Within RPBE on rescaled r²SCAN geometries, oxygen hopping between interstitial positions in RhSi (rhodium silicide) (space group No. 62) (remark: not checked against measurements) is found to have a migration energy Em along [010] excluding zero-point energy of 0.12 eV and a migration energy Em along [010] including r2SCAN ZPE of 0.10 eV.